V3CrMn (C2/c)
functional: DFT-r2SCAN
unit cell dimension a: 4.095 Å
b-axis length: 14.54 Å
lattice constant c: 4.070 Å

TiVCrMn (P4mm), substitutional Fe impurity at the Mn site, 1 in 8
functional: DFT-r2SCAN
unit cell dimension a: 2.917 Å
lattice constant c: 5.915 Å
average distance from the dopant site to its 14 nearest neighbors: 2.697 Å
ΔV_atom/V_atom: -0.153 %